Calculated properties

Q: What does LAK on r2SCAN geometries give for an O atom (bonded to 1 In, 1 Ga and 2 Zn; 2.76 Å from the defect) at an O vacancy holding one H (charge -1; as H on metal; the missing O was bonded to 1 In, 1 Ga and 2 Zn; nearest metals Ga at 1.9 Å, Zn at 2.1 Å, In at 2.3 Å, Ga at 2.4 Å and Zn at 2.5 Å) in a-InGaZnO4 (cooling rate 270 K/ps) (remark: such values missed their lab check; a learned potential made the glass; metals trap two of the electrons, and in HSE06 such forms are almost never as stable as charge +1; the sign means little, as η is near 1)?
A: The nuclear quadrupole coupling constant C_Q of ¹⁷O is -3.15 MHz.